Calculated properties

BaY2NiO5(100) surface [No. 71], outermost layer BaY2NiO5, subsurface BaY2NiO5 by r²SCAN+U → theoretical gap at face 2.57 eV
PaTiCl6 [No. 12] by r²SCAN+U+rVV10 → magnetic moment 0.38 μB per atom
Bi2Ge3O9 [P63/m], Pb on Bi's site by r²SCAN with HSE06 band edges → unpaired electrons (charge +1) 0.00, unpaired electrons (charge 0) 1, unpaired electrons (charge -1) 0.00
TlIn3S5(001) surface [No. 12], outermost layer half a layer of In, subsurface S by r²SCAN → outer atoms move out from slab middle (In) -1.22 Å
C8H20Cl4N2Pb [P21/c], S on Cl's site, site 4e at 0.04 0.69 0.22 by r²SCAN+rVV10 with HSE06 band edges (remark: further charges may be stable; By its imaginary polar vibration the perfect crystal would distort at 0 K, and these numbers are for the undistorted form) → transition level above valence band (0/-1) 1.71 eV, transition level below conduction band (0/-1) 2.18 eV
Ba2AgMoO6(110) surface [No. 12], outermost layer half a layer of Ag, subsurface BaO2 by r²SCAN → moment within spheres of topmost atoms (Ag) 0.00 μB
HfZrO4 [No. 7], zirconium-site aluminum adjacent to hafnium-site silicon, ordered arrangement of the alloy atoms by PBE0 (remark: some electrons of Al_Zr–Si_Hf(-2) may be the host's own; some electrons of Al_Zr–Si_Hf(-3) may be the host's own) → transition level above valence band (-2/-3) 5.65 eV
xenotime HoPO4(110) surface, outermost layer 2 O, subsurface HoP by r²SCAN → outer atoms move out from slab middle (O) 0.05 Å
MgCdS2(001) surface [No. 115], outermost layer half a layer of Cd, subsurface S, from the bulk band edges by r²SCAN → electron affinity 3.56 eV
MgS [F-43m], N on S's site, in the growth that favours it most by r²SCAN with HSE06 band edges (remark: further charges may be stable) → formation energy with Fermi level in mid gap 1.70 eV
BaPtCl6 [No. 15], barium vacancy by r²SCAN+rVV10 with HSE06 band edges → unpaired electrons (charge 0) 2, unpaired electrons (charge -1) 1, unpaired electrons (charge -2) 0.00
Ba2AsSe3Br [No. 62], selenium-site fluorine, Wyckoff position 8d at (0.21, 0.0, 0.42) by r²SCAN+rVV10 with HSE06 band edges → zero phonon line (hole capture at charge -1) 1.51 eV, relaxation energy (hole capture at charge -1) 0.58 eV, mean phonon energy (hole capture at charge -1) 17 meV, classical barrier to nonradiative capture (hole capture at charge -1) 0.37 eV, emission peak if radiative (hole capture at charge -1) 0.93 eV, emission width at 300 K (hole capture at charge -1) 0.42 eV